{"compound": "Sb3AsS6", "space_group": "Pmc21", "system": "(0 1 0) facet, S termination above As, S, S and Sb", "method": "r²SCAN+rVV10", "occupied surface-state level above the bulk VBM [eV]": 0.19, "isotropic surface stress f (tensile positive) [N/m]": 0.6}
{"compound": "La2MgTiO6", "space_group": "P21/c", "system": "(010) surface, ending in 2 O over La", "method": "DFT (r2SCAN)", "occupied surface-state level above the bulk VBM [eV]": 0.45, "isotropic surface stress f (tensile positive) [N/m]": 0.9}
{"compound": "Gd2ZnO4", "space_group": "C2/m", "system": "(0 0 1) facet, O termination above Gd", "method": "DFT (r2SCAN)", "occupied surface-state level above the bulk VBM [eV]": 0.16, "isotropic surface stress f (tensile positive) [N/m]": 0.8}
{"compound": "Cu2HgO4", "space_group": "I41/amd", "system": "(001) surface, ending in half a plane of Hg over 2 O", "method": "DFT (r2SCAN)", "occupied surface-state level above the bulk VBM [eV]": 0.19, "onset of empty surface states below the bulk CB edge [eV]": 0.21, "isotropic surface stress f (tensile positive) [N/m]": -0.3}
{"compound": "SrRhF6", "space_group": "P-1", "system": "(1 -1 0) facet, F termination above F and F", "method": "DFT (r2SCAN)", "occupied surface-state level above the bulk VBM [eV]": 0.31, "isotropic surface stress f (tensile positive) [N/m]": 0.9}
{"compound": "podlesnoite (BaCa2(CO3)2F2)", "system": "(1 1 0) facet, a half layer of Ba termination above 2 O", "method": "DFT (r2SCAN)", "occupied surface-state level above the bulk VBM [eV]": 0.13, "isotropic surface stress f (tensile positive) [N/m]": 0.2}
{"compound": "MgZr2O5", "space_group": "Cmcm", "system": "(100) surface, ending in MgZr2O5 over MgZr2O5", "method": "DFT (r2SCAN)", "occupied surface-state level above the bulk VBM [eV]": 0.52, "isotropic surface stress f (tensile positive) [N/m]": 1.3}
{"compound": "Ba3SrNb2O9", "space_group": "P63/m", "system": "(10-14) facet, 2 O termination above O", "method": "DFT (r2SCAN)", "occupied surface-state level above the bulk VBM [eV]": 0.39, "onset of empty surface states below the bulk CB edge [eV]": 0.50, "isotropic surface stress f (tensile positive) [N/m]": 0.7}